Simulation summary

## ZrCpCl2 adsorbed on Al-terminated D023-ZrAl3(110)
optB88-vdW//rev-vdW-DF2 results
remark: the same calculation in rev-vdW-DF2 missed its lab check
E$_{f}$ (vs. Zr(s), CH$_{4}$(g), HCl(g), H$_{2}$(g)): -0.10 eV

## CH$_{3}$O* on Hf/N-terminated HfN(100)
rev-vdW-DF2 results
remark: this method missed its lab check
formation energy taking CH$_{4}$(g), H$_{2}$O(g) and H$_{2}$(g) as reference states: -0.74 eV

## atomic Si adsorbed on Si-terminated Mo3Si(110) precovered with 5.9 O per nm², 1.35 nm² cell
rev-vdW-DF2 results
remark: this method missed its lab check on clean surfaces
formation energy (reference species: SiH$_{4}$(g), H$_{2}$(g)): -0.34 eV
change in adsorption energy relative to the clean surface (positive = weaker binding): 0.23 eV

## Zn_Hf near the a-HfO$_{2}$/a-InGa$_{3}$Zn$_{2}$O$_{8}$ interface, 1.7 Å into the amorphous HfO2 from interface 1, at a site bonded to 6 O, Fermi level at the VBM of amorphous InGa3Zn2O8, against hcp Zn and hcp Hf
HSE06 results
remark: one site in one model; a hybrid's energy for a metal is a doubtful reference; not checked against measurements
E$_{f}$ (q = 0): 8.43 eV

## adsorbed atomic H on Si-terminated CoSi$_{2}$(111) precovered with CH$_{3}$ at 5.4 × 10¹⁴ cm⁻², 1.12 nm² cell
r2SCAN+rVV10//rev-vdW-DF2 results
remark: the same calculation in rev-vdW-DF2 missed its lab check on clean surfaces; the surface itself rearranges
formation energy w.r.t. H$_{2}$ gas: -0.51 eV
change in adsorption energy relative to the clean surface (positive = weaker binding): -0.01 eV

## Ga vacancy near the interface between Al$_{2}$O$_{3}$ and As-terminated In$_{0.5}$Ga$_{0.5}$As(001), 5.4 Å into the In0.5Ga0.5As from interface 2, the lower As-terminated (001) face of In0.5Ga0.5As against Al2O3, at a site bonded to 4 As, Fermi level at the VBM of In0.5Ga0.5As, against α-Ga
HISS results
remark: one site in one model; the defect moves or rebonds away from this site; includes a wider rearrangement of the stack; a hybrid's energy for a metal is a doubtful reference; not checked against measurements
E$_{f}$ (q = 0): 3.41 eV
E$_{f}$ (q = -1): 3.77 eV

## Zn_Al near the a-Al$_{2}$O$_{3}$/a-InGa$_{3}$Zn$_{2}$O$_{8}$ interface, 2.0 Å into the amorphous Al2O3 from interface 2, at a site bonded to 4 O, Fermi level at the VBM of amorphous InGa3Zn2O8, against hcp Zn and fcc Al
HISS results
remark: one site in one model; not converged with the cell's size; a hybrid's energy for a metal is a doubtful reference; not checked against measurements
E$_{f}$ (q = +1): 3.45 eV

## interstitial oxygen near the interface between amorphous HfO$_{2}$ and the underlying amorphous In$_{2}$O$_{3}$, 1.7 Å into the amorphous HfO2 from interface 2, bonded to 2 In + 1 O at charge +2, bonded to 2 Hf + 1 In at charge -2, Fermi level at the VBM of amorphous In2O3, against O2 molecules
r2SCAN results
remark: one site in one model; includes a wider rearrangement of the stack; the defect moves or rebonds away from this site; not converged with the cell's size; not checked against measurements
E$_{f}$ (q = -2): 2.48 eV

## Si-terminated Mo$_{5}$Si$_{3}$(110) slab with adsorbed cyclo[CH$_{2}$CH$_{2}$CH$_{2}$CH$_{2}$CH]
RPBE//rev-vdW-DF2 results
remark: the same calculation in rev-vdW-DF2 missed its lab check
formation energy (reference species: CH$_{4}$(g), H$_{2}$(g)): 4.69 eV

## extra oxygen atom in an interstitial position near the boundary between Al$_{2}$O$_{3}$ (amorphous) and MoS$_{2}$ (monolayer), 0.2 Å into the monolayer MoS2 from interface 1, bonded to 1 S at charge 0, bonded to 1 Al + 1 S at charge -2, Fermi level at the VBM of monolayer MoS2, against O2 molecules
HSE06+D3(BJ) results
remark: one site in one model; includes a wider rearrangement of the stack; not converged with the cell's size; not checked against measurements
E$_{f}$ (q = -1): 1.57 eV
E$_{f}$ (q = -2): 3.81 eV

## interstitial C near the interface of SiO2 on 4H-SiC(11-20), 1.3 Å into the amorphous SiO2 from interface 2, bonded to 1 C + 1 H + 1 O + 1 Si at charge +2, bonded to 1 O + 2 Si at charge -2, Fermi level at the VBM of 4H-SiC, against graphite
HSE06 results
remark: one site in one model; the defect moves or rebonds away from this site; not checked against measurements
E$_{f}$ (q = +2): 1.45 eV
E$_{f}$ (q = +1): 2.71 eV
E$_{f}$ (q = 0): 2.99 eV

## Si on Al's site near the interface of amorphous Al2O3 on amorphous SiO2, 4.9 Å into the amorphous Al2O3 from interface 2, at a site bonded to 5 O, Fermi level at the VBM of amorphous Al2O3, against Si and fcc Al
HSE06 results
remark: one site in one model; a hybrid's energy for a metal is a doubtful reference; not checked against measurements
E$_{f}$ (q = +3): -2.13 eV
E$_{f}$ (q = +2): -1.70 eV

## a Si vacancy near the interface of SiO2 on Si(001) (model 3), 0.5 Å into the Si from interface 1, at a site bonded to 4 Si, Fermi level at the VBM of Si, against Si
r2SCAN results
remark: one site in one model; includes a wider rearrangement of the stack; not checked against measurements
E$_{f}$ (q = 0): 0.71 eV

## cyclo[CCHCHCHCH] adsorbed on Si-terminated PtSi(011) (axes b < a < c) precovered with 15.8 Si per nm², 1.58 nm² cell
rev-vdW-DF2 results
remark: this method missed its lab check on clean surfaces; the surface itself rearranges; the search may have missed a lower arrangement of the layer
formation energy (reference species: CH$_{4}$(g), H$_{2}$(g)): 5.21 eV
change in adsorption energy relative to the clean surface (positive = weaker binding): -0.13 eV

## interstitial F in amorphous Ga-Zn oxide (Ga:Zn = 1:2), at a site where it rests at charge -1 as a fluoride ion, with F bonded to Zn at 2.00 Å, Zn at 2.15 Å, Zn at 2.24 Å, Fermi level at the conduction band minimum, against ½F2
HSE06 results
remark: a learned potential made the glass; not checked against measurements; one site in one model
E$_{f}$ (q = -1): -4.03 eV

## TaH(NH2)Cp2 adsorbed on N-terminated ε-TaN(10-11)
r2SCAN+rVV10//rev-vdW-DF2 results
remark: the same calculation in rev-vdW-DF2 missed its lab check; an adsorbate's ring lies on the surface, and has nearly left its metal
E$_{f}$ (vs. Ta(s), CH$_{4}$(g), NH$_{3}$(g), H$_{2}$(g)): 7.53 eV

## cyclo[C(CH$_{3}$)(SiH$_{2}$)CHCHCHCH] on ZrSi$_{2}$(021) with Si termination (cell axes ordered c < a < b)
rev-vdW-DF2 results
remark: this method missed its lab check
formation energy taking CH$_{4}$(g), SiH$_{4}$(g) and H$_{2}$(g) as reference states: 4.95 eV

## cyclo[CCH(O)CH$_{2}$CH$_{2}$CCHCHCH](ads) on Rh(100)
RPBE//rev-vdW-DF2 results
remark: the same calculation in rev-vdW-DF2 missed its lab check
formation energy taking H$_{2}$O(g), CH$_{4}$(g) and H$_{2}$(g) as reference states: 10.19 eV

## interstitial H in amorphous In-Al-Zn oxide (In:Al:Zn = 3:1:2), mean over sites, Fermi level at the conduction band minimum, against ½H2
r2SCAN results
remark: a learned potential made the glass; not checked against measurements; some of its traps are shallow in r2SCAN, and may ionise in a larger cell
E$_{f}$ (q = -1): 0.70 eV

## AlClF* on Al/Ru-terminated RuAl(110)
r2SCAN+rVV10//rev-vdW-DF2 results
remark: the same calculation in rev-vdW-DF2 missed its lab check; the slab's lower magnetic state isn't used
E$_{f}$ (vs. Al(s), HCl(g), HF(g), H$_{2}$(g)): -4.30 eV

## Al_Zn near the a-Al$_{2}$O$_{3}$/a-InGaZn$_{4}$O$_{7}$ interface, 1.5 Å into the amorphous InGaZn4O7 from interface 2, at a site bonded to 4 O, Fermi level at the VBM of amorphous InGaZn4O7, against fcc Al and hcp Zn
HSE06 results
remark: one site in one model; a hybrid's energy for a metal is a doubtful reference; not checked against measurements
E$_{f}$ (q = +1): -5.27 eV

## S substituting for O near the interface of amorphous HfO$_{2}$ on single-layer MoS$_{2}$, 1.4 Å into the amorphous HfO2 from interface 2, at a site bonded to 3 Hf, Fermi level at the VBM of monolayer MoS2, against orthorhombic S8 and O2 molecules
r2SCAN+rVV10 results
remark: one site in one model; includes a wider rearrangement of the stack; its depth differs with its charge; not checked against measurements
E$_{f}$ (q = +4): -0.81 eV

## CH on Si-terminated TaSi$_{2}$(10$\bar{1}$2) with 7.9 preadsorbed Si atoms per nm², 1.53 nm² cell
rev-vdW-DF2 results
remark: this method missed its lab check on clean surfaces
formation energy (reference species: CH$_{4}$(g), H$_{2}$(g)): 1.01 eV
change in adsorption energy relative to the clean surface (positive = weaker binding): 0.29 eV

## oxygen vacancy in amorphous mixed In–Al oxide, metal ratio In:Al = 2:1, mean over 4 sites with 4 In around the O site, Fermi level at the conduction band minimum, against ½O2
HSE06 results
remark: a learned potential made the glass; not checked against measurements
E$_{f}$ (q = +2): 3.57 eV